Compound  Symmetry  Method  Result
monoclinic Na3Li2NpO6  No. 12  DFT (r2SCAN)  field gradient Vzz (Li) 0.034 ×10²¹ V/m²; field gradient's asymmetry (Li) 0.89; quadrupole coupling size (Li) 0.032 MHz; highest NQR line (Li) 0.018 MHz; field gradient Vzz (Np) 14.5 ×10²¹ V/m²; field gradient's asymmetry (Np) 0.48
triclinic C12H11CuIN3S2  No. 2  r²SCAN+rVV10  field gradient Vzz (Cu) -4.36 ×10²¹ V/m²; field gradient's asymmetry (Cu) 0.66; quadrupole coupling size (Cu) 23.2 MHz; highest NQR line (Cu) 12.4 MHz; field gradient Vzz (I) 30.4 ×10²¹ V/m²; field gradient's asymmetry (I) 0.37
rhombohedral Y4PdAg2Al  No. 166  DFT (r2SCAN)  field gradient Vzz (Pd) 0.94 ×10²¹ V/m²; field gradient's asymmetry (Pd) 0.00; quadrupole coupling size (Pd) 15.0 MHz; highest NQR line (Pd) 4.50 MHz; field gradient Vzz (Ag) 0.05 ×10²¹ V/m²; field gradient's asymmetry (Ag) 0.00
orthorhombic CeMoN3  No. 62  DFT (r2SCAN)  field gradient Vzz (Mo) -3.57 ×10²¹ V/m²; field gradient's asymmetry (Mo) 0.42; quadrupole coupling size (Mo) 1.90 MHz; highest NQR line (Mo) 0.552 MHz